Calculated properties

rev-vdW-DF2 run on NH adsorbates on η2-CuAl(001) with Al/Cu termination, b < c < a axis convention, 1.23 nm² surface supercell (remark: the surface itself rearranges; at best metastable in rev-vdW-DF2) finished: eΦ at an adsorbate coverage of 8.9 per nm² = 3.04 eV, average Bader charge per adsorbate at a coverage of 8.9 nm⁻² = -1.49 e